DFT results

formula  system  functional  remark  charge state stable throughout the bandgap of single-layer MoS2 [e]
V_O–H complex near the a-HfO2/1L-MoS2 interface  in the amorphous HfO2, 1.1 Å away from interface 1  HISS  one site in one model; shallow levels aren't counted; the passivant doesn't stay bonded at the defect; includes a wider rearrangement of the stack  3